Calculated properties

DFT-PBEsol predicts that MgPb3S4 (R-3m) has a calculated smallest direct gap of 0.509 eV.
DFT-PBEsol gives NaLiZnS2 (P3m1) a volume of 17.9 Å³/atom.